Compound	Space group	Case	Theory	Remark	Result
4H-silicon carbide	-	nitrogen–oxygen defect pair (N_{C}–O_{C}), 4H polytype, charge +1, C1 symmetry, atom: the defect's N, with 3 Si as neighbours	DFT-r2SCAN	-	largest principal self-force constant with all other atoms frozen 25.4 eV/Å²; intermediate principal value of the onsite force-constant tensor Φii (all other atoms clamped) 24.5 eV/Å²; on-site force constant along the softest direction (all other atoms fixed) 11.0 eV/Å²
low quartz (silica)	-	vacancy–hydrogen defect pair (V_{Si}–H_{i}), charge +1, C1 symmetry, atom: the defect's H, with 1 O as neighbours	DFT-r2SCAN	further local modes may be missing; may depend on the cell's size and k-points	largest principal self-force constant with all other atoms frozen 50.6 eV/Å²; intermediate principal value of the onsite force-constant tensor Φii (all other atoms clamped) 1.98 eV/Å²; on-site force constant along the softest direction (all other atoms fixed) 0.45 eV/Å²; harmonic ZPE(H) − ZPE(D) 84 meV
tetragonal hafnium silicate	I4_1/amd, #141	phosphorus substituting for silicon (P_{Si}), charge -1, Cs symmetry, atom: the defect's P, with 3 O and 1 Si as neighbours	DFT-r2SCAN	-	largest principal self-force constant with all other atoms frozen 60.5 eV/Å²; intermediate principal value of the onsite force-constant tensor Φii (all other atoms clamped) 38.9 eV/Å²; on-site force constant along the softest direction (all other atoms fixed) 36.4 eV/Å²
diamond cubic silicon	-	sulfur–nitrogen defect pair (S_{Si}–N_{i}), charge +1, Cs symmetry, atom: the defect's S, with 3 Si as neighbours	DFT-r2SCAN	-	largest principal self-force constant with all other atoms frozen 10.0 eV/Å²; intermediate principal value of the onsite force-constant tensor Φii (all other atoms clamped) 9.01 eV/Å²; on-site force constant along the softest direction (all other atoms fixed) 4.70 eV/Å²
HfZrO4	Pc	Y on Hf's site next to interstitial H, polar orthorhombic phase, Hf and Zr in alternate (001) planes, charge 0, C1 symmetry, atom: the defect's H, with 1 O, 1 Zr and 1 Hf as neighbours	DFT-r2SCAN	-	largest principal self-force constant with all other atoms frozen 45.0 eV/Å²; intermediate principal value of the onsite force-constant tensor Φii (all other atoms clamped) 3.20 eV/Å²; on-site force constant along the softest direction (all other atoms fixed) 1.90 eV/Å²; harmonic ZPE(H) − ZPE(D) 91 meV
orthorhombic hafnia	Pca2_1, #29	interstitial hydrogen atom (H_{i}), charge +1, C1 symmetry, atom: the defect's H, with 1 O and 2 Hf as neighbours	DFT-r2SCAN	-	largest principal self-force constant with all other atoms frozen 44.5 eV/Å²; intermediate principal value of the onsite force-constant tensor Φii (all other atoms clamped) 3.33 eV/Å²; on-site force constant along the softest direction (all other atoms fixed) 2.27 eV/Å²; harmonic ZPE(H) − ZPE(D) 92 meV
beta-silicon nitride	-	oxygen–vacancy defect pair (O_{N}–V_{N}), charge -1, Cs symmetry, atom: the defect's O, with 2 Si as neighbours	DFT-r2SCAN	-	largest principal self-force constant with all other atoms frozen 43.5 eV/Å²; intermediate principal value of the onsite force-constant tensor Φii (all other atoms clamped) 15.4 eV/Å²; on-site force constant along the softest direction (all other atoms fixed) 7.64 eV/Å²
α-aluminum oxide	-	nitrogen–silicon defect pair (N_{O}–Si_{Al}), charge 0, C1 symmetry, atom: the defect's Si, with 1 N and 5 O as neighbours	DFT-r2SCAN	-	largest principal self-force constant with all other atoms frozen 33.9 eV/Å²; intermediate principal value of the onsite force-constant tensor Φii (all other atoms clamped) 24.4 eV/Å²; on-site force constant along the softest direction (all other atoms fixed) 21.3 eV/Å²
diamond-cubic germanium	-	substitutional nitrogen (N_{Ge}), at the measured lattice, charge +1, Td symmetry, atom: the defect's N, with 4 Ge as neighbours	DFT-r2SCAN	-	largest principal self-force constant with all other atoms frozen 7.13 eV/Å²; intermediate principal value of the onsite force-constant tensor Φii (all other atoms clamped) 7.10 eV/Å²; on-site force constant along the softest direction (all other atoms fixed) 7.07 eV/Å²
h-boron nitride	-	carbon–hydrogen defect pair (C_{B}–H_{i}), at the measured lattice, charge 0, C3v symmetry, atom: the defect's H, with 1 C as neighbours	DFT-r2SCAN	-	largest principal self-force constant with all other atoms frozen 33.3 eV/Å²; intermediate principal value of the onsite force-constant tensor Φii (all other atoms clamped) 6.72 eV/Å²; on-site force constant along the softest direction (all other atoms fixed) 6.69 eV/Å²; harmonic ZPE(H) − ZPE(D) 100 meV
zinc-blende GaAs	F-43m	interstitial H next to interstitial H, charge 0, Cs but nearly D2d symmetry, atom: one of the defect's two H, with 1 H as neighbours	DFT-r2SCAN	-	largest principal self-force constant with all other atoms frozen 32.3 eV/Å²; intermediate principal value of the onsite force-constant tensor Φii (all other atoms clamped) 1.46 eV/Å²; on-site force constant along the softest direction (all other atoms fixed) 0.53 eV/Å²; harmonic ZPE(H) − ZPE(D) 57 meV
InGaZnO4	P2/m	Al on Zn's site next to interstitial O, Ga and Zn ordered in rows, charge +1, C1 symmetry, atom: the defect's O, with 1 O, 1 Ga and 1 Al as neighbours	DFT-r2SCAN	-	largest principal self-force constant with all other atoms frozen 32.8 eV/Å²; intermediate principal value of the onsite force-constant tensor Φii (all other atoms clamped) 23.8 eV/Å²; on-site force constant along the softest direction (all other atoms fixed) 3.59 eV/Å²
wurtzite gallium nitride	P6_3mc, #186	nitrogen–nitrogen defect pair (N_{i}–N_{i}), charge +2, Cs symmetry, atom: one of the defect's two N, with 2 N and 1 Ga as neighbours	DFT-r2SCAN	the defect has a further local mode, which wasn't calculated	largest principal self-force constant with all other atoms frozen 60.6 eV/Å²; intermediate principal value of the onsite force-constant tensor Φii (all other atoms clamped) 48.6 eV/Å²; on-site force constant along the softest direction (all other atoms fixed) 9.36 eV/Å²
bixbyite indium(III) oxide	Ia-3, #206	carbon–nitrogen defect pair (C_{O}–N_{O}), charge +3, C1 symmetry, atom: the defect's C, with 1 N, 2 O and 1 In as neighbours	DFT-r2SCAN	-	largest principal self-force constant with all other atoms frozen 73.1 eV/Å²; intermediate principal value of the onsite force-constant tensor Φii (all other atoms clamped) 47.7 eV/Å²; on-site force constant along the softest direction (all other atoms fixed) 22.5 eV/Å²
monoclinic gallium(III) oxide	-	interstitial hydrogen atom (H_{i}), charge +1, Cs symmetry, atom: the defect's H, with 1 O as neighbours	DFT-r2SCAN	-	largest principal self-force constant with all other atoms frozen 14.0 eV/Å²; intermediate principal value of the onsite force-constant tensor Φii (all other atoms clamped) 6.99 eV/Å²; on-site force constant along the softest direction (all other atoms fixed) 6.71 eV/Å²; harmonic ZPE(H) − ZPE(D) 83 meV